Simulation summary

hexagonal MoTe2 (0001) with a cubic ScS (100) overlayer
functional: r²SCAN+rVV10 with HSE06 band edges
remark: this method failed a lab check: a barrier's change between two metals on one substrate
n-type Schottky barrier: 0.24 eV
p-type Schottky barrier: 0.97 eV

Pt on InP(001)
functional: r²SCAN with HSE06 band edges
remark: this method failed a lab check: a barrier's change between two contacts on one III–V crystal; this method failed a lab check: a barrier's change between two nitrides or other such compounds on Si or Ge
n-type Schottky barrier: 0.43 eV
p-type Schottky barrier: 0.90 eV
lab value: Pt on InP: Schottky barrier for electrons 0.54 eV (300 K, n-type), Schottky barrier for holes 0.72 eV ((100) face, p-type, in air)

film of PdTe on 6H-SiC (0001)
functional: r²SCAN with HSE06 band edges
remark: this method failed its lab check
n-type Schottky barrier: 0.91 eV
p-type Schottky barrier: 2.00 eV

LaRu2 on InP(110)
functional: r²SCAN with HSE06 band edges
remark: this method failed its lab check
n-type Schottky barrier: 0.27 eV
p-type Schottky barrier: 1.06 eV